compound & symmetry & system & theory & remark & ρ [g/cm3] & mean nearest-neighbour (NN) spacing [Å] & shortest center-to-vertex distance in the O coordination polyhedron [Å] & volumetric strain [%] \\
\hline
copper selenite & P-1, No. 2 & under 8 GPa & r2SCAN+D3(BJ) & not the ground state & 5.777 & 1.758 & 1.666 & -20.40 \\